First-principles data

Q: What does harmonic transition-state theory on optB88-vdW//rev-vdW-DF2 give for the elementary step SiH3OC(CH3)(CHC(CH3)(O))* → SiH2OC(CH3)(CHC(CH3)(O))* + H* over the Co(0001) slab (remark: the same calculation in rev-vdW-DF2 missed its lab check on barriers; a lower, chelated state may have been missed; the path may rise further; it probably has a faster way to split; only an estimate, as no saddle converged; further bonds break past the saddle)?
A: The decadic logarithm of the forward rate coefficient in s⁻¹ at 200 °C is 8.8, the decadic logarithm of the forward rate coefficient in s⁻¹ at 300 °C is 9.4 and the decadic logarithm of the forward rate coefficient in s⁻¹ at 400 °C is 9.7.

Q: What does r2SCAN+rVV10 give for B3-type Al0.67Sc0.33N with Lu at 16.7% cation-site occupancy (fully relaxed, single Al24Sc16Lu8N48 SQS) (remark: not checked against measurements)?
A: The energy relative to the wurtzite-type (B4) structure is 153.7 meV per formula unit.

Task: estimate the HSE06 (partly with r2SCAN force constants) + T-matrix and Boltzmann transport result for N-site Cl in cubic boron nitride (#216) (charge +2, defect conc. 1E20 cm-3, w/o free-carrier scattering) (remark: the same calculation in r2SCAN missed its lab check on dopants that give free carriers; the defect's scattering is probably a little low; from a small supercell, whose images affect the defect strongly).
Answer: phononic thermal conductivity kph at 200 K 962 W/(m·K), phononic thermal conductivity kph at 400 K 364 W/(m·K) and phononic thermal conductivity kph at 600 K 286 W/(m·K)

Q: What does r²SCAN give for an In atom (neighbours O at 2.08, 2.15, 2.16 and 2.19 Å; H at 1.85 Å; nearest metal Zn at 2.97 Å; 1.85 Å from the defect) at an O vacancy holding two H (charge +2; as one H on metal and a hydroxyl; the missing O was bonded to 2 In and 1 Zn; nearest metals Zn at 1.9 Å, In at 2.0 Å, In at 2.3 Å, In at 3.2 Å and In at 3.4 Å) in a-InZnO (In:Zn = 1:1) (remark: such values missed their lab check, which had only other elements; a learned potential made the glass)?
A: The ¹¹⁵In C_Q is 104 MHz and the EFG asymmetry parameter η is 0.34.

Task: estimate the RPBE result for P in the Σ7 (0001) twist grain boundary of HCP Ru (one segregated atom for every 1.33 nm² of boundary) (remark: only its sign in r2SCAN was checked against measurements).
Answer: effect of solute on work of separation, per solute atom, Rice-Wang (positive = cohesion-enhancing, negative = embrittling), ground-state solute site on either fracture surface -1.42 eV

Task: estimate the r2SCAN with HSE06 band edges result for C-site Cu in 4H-silicon carbide (#186) (site 2a, first coordination shell 4 × Si, average site–Si distance 1.89 Å) (remark: less sure for a partly filled d or f shell; the host's gap may be too narrow; this method missed its lab check).
Answer: donor level (+/0) above Ev 1.87 eV, donor level (+/0) below Ec 1.27 eV, acceptor level (0/−) above Ev 2.69 eV and acceptor level (0/−) below Ec 0.45 eV

Q: What does HSE06 give for a vacancy of Al next to interstitial H in wurtzite AlN (P63mc) (charge -1, spin 1/2, about Cs symmetry, nucleus: N with 3 Al at 1.80 to 1.82 Å, 3.36 Å from the atom with the most spin, mean of 2 alike) (remark: the sign means little, as η is near 1)?
A: The e²Qq/h (¹⁴N) is -0.47 MHz and the EFG asymmetry parameter η is 0.94.

Task: estimate the ωB97M-V/SMD//B3LYP-D4 result for the reaction of HF with Ge(SiH3)3(OSiH3) in water to give GeF(SiH3)2(OSiH3) and SiH4 (1 M in pure H2O, no dissociation, no explicit solvent waters) (remark: checked against only a few measurements; the continuum hydrates HF too weakly).
Answer: ΔG_rxn at 25 °C -55.4 kJ/mol and ΔE_rxn (electronic) -45.2 kJ/mol

Task: estimate the ωB97M-V//r2SCAN+rVV10 result for Mo(CO)6 adsorbed on Si(110), with one H on each top Si atom (coverage 0.80 per nm², intact) (remark: not checked against measurements).
Answer: energy of adsorption, negative when adsorption is favorable -0.39 eV

Q: What does r²SCAN give for interstitial Ni in tetragonal PbTiO3 (P4mm) (remark: this charge state isn't settled)?
A: The nearest-neighbour distance dNN of Ni (neighbour: O), charge +3 is 1.84 Å, the nearest-neighbour distance dNN of Ni (neighbour: O), charge +2 is 1.85 Å, the nearest-neighbour distance dNN of Ni (neighbour: O), charge +1 is 1.97 Å and the nearest-neighbour distance dNN of Ni (neighbour: O), charge 0 is 1.91 Å.

Task: estimate the r²SCAN result for ZnO in the wurtzite structure with 6.25% of its O atoms removed without charge compensation (Zn48O45 supercell, cell shape and volume relaxed to zero stress) (remark: the same calculation in r2SCAN+rVV10 missed its lab check).
Answer: ion-clamped dielectric constant perpendicular to c 4.54 and electronic dielectric constant along [0001] 4.63

Q: What does harmonic transition-state theory on RPBE//rev-vdW-DF2 give for the decomposition of chemisorbed or physisorbed IrCl(CO) to surface-bound Ir(CO) and Cl on Al/Ir-terminated IrAl(110)?
A: The decadic logarithm of the forward rate coefficient in s⁻¹ at 200 °C is 7.0, the decadic logarithm of the forward rate coefficient in s⁻¹ at 300 °C is 8.0, the decadic logarithm of the forward rate coefficient in s⁻¹ at 400 °C is 8.7 and the base-10 logarithm of the per-site reverse rate constant in s⁻¹ at 300 °C and unit coverages is 10.5.